hydrogenated amorphous silicon carbide (SiC:H) with 42% H (modelled as Si40C44H60), reaction Si-CH3 + H2 → Si-H + CH4 of one molecule with one Si-CH3 bond, at one 1.88 Å bond picked as typical, with the attacked Si bonded to 4 C, and the leaving C to 3 H and 1 Si at angles of 106°, 108° and 120° to the bond, in the product
functional: r2SCAN+rVV10
remark: the glass is a bond-switching model
Si–H attack distance (target atom to the attacking atom of the molecule): 1.50 Å

hydrogenated amorphous silicon carbonitride (a-SiCN:H, 39 at.% H, Si36N22C28H54 cell), reaction Si-CH3 + H2 → Si-H + CH4 of one molecule with one Si-CH3 bond, at one 1.87 Å bond picked as typical, with the attacked Si bonded to 1 H and 3 C, and the leaving C to 3 H and 1 Si at angles of 105°, 113° and 114° to the bond, in the product
functional: r2SCAN+rVV10
remark: the glass is a bond-switching model
Si–H attack distance (target atom to the attacking atom of the molecule): 1.49 Å

amorphous SiO2 containing one OH for every six silicon atoms (simulated as Si36O75H6), reaction Si-OH + H2 → Si-H + H2O of one molecule with one Si-OH bond, at one 1.62 Å bond picked for a low transition state, with the attacked Si bonded to 4 O, and the leaving O to 1 H and 1 Si at an angle of 114° to the bond, in the product
functional: r2SCAN+rVV10
remark: the glass is a bond-switching model
Si–H attack distance (target atom to the attacking atom of the molecule): 1.47 Å

low-k organosilicate glass (SiCOH) with a 2:3 CH3:Si ratio (Si27C18O45H54 supercell), reaction Si-CH3 + H2 → Si-H + CH4 of one molecule with one Si-CH3 bond, at one 1.83 Å bond picked for a low transition state, with the attacked Si bonded to 3 O and 1 C, and the leaving C to 3 H and 1 Si at angles of 110°, 111° and 113° to the bond, in the product
functional: r2SCAN+rVV10
remark: the glass is a bond-switching model
Si–H attack distance (target atom to the attacking atom of the molecule): 1.46 Å